Compound & Space group & Theory & Result & experimental value \\
\hline
I$_2$Na$_4$Te & I4/mmm, No. 139 & r²SCAN+rVV10 & theoretical density 3.38 g cm⁻³; cohesive energy per atom 2.66 eV per atom & - \\
F$_6$GaIn & Fm-3m, No. 225 & r2SCAN & theoretical density 4.01 g cm⁻³; signed distance to the hull of all other phases (positive above) 27 meV/atom; cohesive energy per atom 4.11 eV per atom & - \\
Ba$_2$FHfO$_4$Rb & I4/mcm, No. 140 & r2SCAN & theoretical density 6.02 g cm⁻³; signed distance to the hull of all other phases (positive above) 138 meV/atom; cohesive energy per atom 5.77 eV per atom & - \\
AlBa$_2$LuO$_5$ & P2$_1$/m, No. 11 & r2SCAN & theoretical density 6.54 g cm⁻³; signed distance to the hull of all other phases (positive above) -14 meV/atom; cohesive energy per atom 6.27 eV per atom & - \\
AgS$_3$U & Pnma, No. 62 & r2SCAN & theoretical density 6.51 g cm⁻³; signed distance to the hull of all other phases (positive above) 81 meV/atom; cohesive energy per atom 4.51 eV per atom & - \\
ScSe$_2$Te$_2$Y & P2$_1$/c, No. 14 & r2SCAN & theoretical density 5.42 g cm⁻³; cohesive energy per atom 4.47 eV per atom & - \\
Be$_2$Te$_3$Zn & P6$_3$mc, No. 186 & r2SCAN & theoretical density 5.25 g cm⁻³; signed distance to the hull of all other phases (positive above) 26 meV/atom; cohesive energy per atom 3.12 eV per atom & - \\
Rh$_2$Si$_2$Sr & I4/mmm, No. 139 & r2SCAN & theoretical density 6.47 g cm⁻³; signed distance to the hull of all other phases (positive above) -108 meV/atom; cohesive energy per atom 5.37 eV per atom; N(E$_F$) 0.27 per eV per atom & - \\
TlCuO & P21/c & r²SCAN+U & theoretical density 8.28 g cm⁻³; signed distance to the hull of all other phases (positive above) 21 meV/atom & - \\
FeNi$_2$ & Immm, No. 71 & r2SCAN & theoretical density 8.78 g cm⁻³; signed distance to the hull of all other phases (positive above) 37 meV/atom; cohesive energy per atom 4.73 eV per atom; N(E$_F$) 0.63 per eV per atom & FeNi2 (awaruite, Pm-3m): density 8.1 g/cm³ (natural mineral, specific gravity, minor Co, S and SiO2) \\
MgCo2O4 & P4122 & r2SCAN & theoretical density 5.07 g cm⁻³; signed distance to the hull of all other phases (positive above) 79 meV/atom; cohesive energy per atom 4.98 eV per atom & - \\
BN & F-43m, No. 216 & r2SCAN & theoretical density 3.50 g cm⁻³; signed distance to the hull of all other phases (positive above) 72 meV/atom & density 3480 kg/m³ (cubic (β)) \\
CsRbMgGeTe4 & C2 & r²SCAN+rVV10 & theoretical density 4.32 g cm⁻³; signed distance to the hull of all other phases (positive above) 27 meV/atom; cohesive energy per atom 3.03 eV per atom & - \\
InNb$_6$Si & Pm-3, No. 200 & r2SCAN & theoretical density 8.24 g cm⁻³; signed distance to the hull of all other phases (positive above) 81 meV/atom; cohesive energy per atom 5.91 eV per atom; N(E$_F$) 1.30 per eV per atom & - \\
YTh3C2As2 & R3m & r2SCAN & theoretical density 8.84 g cm⁻³; signed distance to the hull of all other phases (positive above) 37 meV/atom; cohesive energy per atom 6.40 eV per atom; N(E$_F$) 0.23 per eV per atom & - \\
As$_2$Fe$_2$Mg & P2/c, No. 13 & r2SCAN & theoretical density 5.34 g cm⁻³; signed distance to the hull of all other phases (positive above) 78 meV/atom; cohesive energy per atom 3.60 eV per atom; N(E$_F$) 0.29 per eV per atom & - \\